compound & space group & case & method & remark & theoretical band gap [eV] \\
\hline
orthorhombic AlBN$_2$ & Pmm2 & at 4.5 GPa & PBE0 & doubtful: the step to a band edge, which was taken from another method's bands, may not hold here & 4.69 \\